Computed values

Formula & Symmetry & Case & Method & Result \\
\hline
Sr2YPd4Sb3 & P-4m2 & 121Sb Mössbauer effect & DFT (r2SCAN) & mean isomer shift against InSb 1.55 mm/s \\
AgGe2O2(AsO4) & C2/c & - & DFT (r2SCAN) & bulk modulus 66 GPa \\
Sc2BrCl2 & C2/m & - & r2SCAN+rVV10 & distance to the next valence band 0.20 eV \\
Ti2NbIr & Fm-3m & - & DFT (r2SCAN) & nearest neighbours (Ti–Ir) 2.73 Å; nearest neighbours (Ti–Nb) 2.73 Å \\
ordered LiMg0.5Cd0.5As & P-4m2 & - & DFT (r2SCAN) & distance to the next valence band 0.00 eV \\
EuRhIn2 & Cmcm & - & DFT (r2SCAN) & net moment 1.7 μB/atom \\
La2Au3Zn4Al & P-4m2 & - & DFT (r2SCAN) & interband ε2 (3 eV) 8.8; interband ε2 (5 eV) 8.3 \\
MoP2 & Cmc2_1 & - & DFT (r2SCAN) & electrons per atom (filled shells, Mo 4d) 5.5; band centre from the Fermi level (filled shells, Mo 4d) -3.12 eV; electrons per atom (filled shells, P 3p) 3.4; band centre from the Fermi level (filled shells, P 3p) -4.48 eV \\
ZrVO4 & Cmmm & - & r2SCAN+U & nearest neighbours (V–O) 1.89 Å; nearest neighbours (Zr–O) 2.09 Å \\
Sr4V2O4(Se2O5)(SeO3)4 & Fdd2 & - & DFT (r2SCAN) & electrons per atom (filled shells, V 3d) 2.9; band centre from the valence band top (filled shells, V 3d) -3.11 eV; electrons per atom (filled shells, Se 4p) 2.1; band centre from the valence band top (filled shells, Se 4p) -4.69 eV; electrons per atom (filled shells, O 2p) 4.9; band centre from the valence band top (filled shells, O 2p) -2.45 eV \\
InSnBr3 & R-3 & - & r2SCAN+rVV10 & mean Bader basin volume (In) 30.7 Å³; mean Bader basin volume (Sn) 28.5 Å³; mean Bader basin volume (Br) 37.5 Å³ \\
CaZnIn2 & Cmcm & - & DFT (r2SCAN) & energy of formation -0.4 eV/atom \\